r2SCAN meta-GGA run on Mg11CdSb6N18 [P1] finished: theoretical bandgap energy = 1.8 eV
HSE06 hybrid DFT run on orthorhombic Y3InSe6 [Pnnm] finished: theoretical bandgap energy = 1.4 eV
HSE06 hybrid DFT run on orthorhombic Cs2(NH2)I [Pnna] finished: theoretical bandgap energy = 3.4 eV
HSE06 hybrid DFT run on AgVWO6 [P-1] finished: theoretical bandgap energy = 2.6 eV
HSE06 hybrid DFT run on tetragonal MgS [P4mm] finished: theoretical bandgap energy = 1.2 eV
HSE06 hybrid DFT run on AlB3C3 [P6322] finished: theoretical bandgap energy = 1.1 eV
HSE06 hybrid DFT run on tetragonal GdAg8Hg15BeB7Se32 [P-4] finished: theoretical bandgap energy = 1.0 eV
r2SCAN+rVV10 run on cubic La3Pd3Sb4 [I-43d] finished: theoretical bandgap energy = 0.0 eV
HSE06+D3 run on Pb2UO5 [C2/c] finished: theoretical bandgap energy = 3.2 eV
HSE06 hybrid DFT run on GeAs2O7 [Pa-3] finished: theoretical bandgap energy = 4.3 eV
r2SCAN meta-GGA run on orthorhombic Co3Ir [Amm2] finished: theoretical bandgap energy = 0.0 eV
r2SCAN+U+rVV10 run on Cs2Li2Ni3Mn2O6(AsO4)2 [P-1] finished: theoretical bandgap energy = 1.8 eV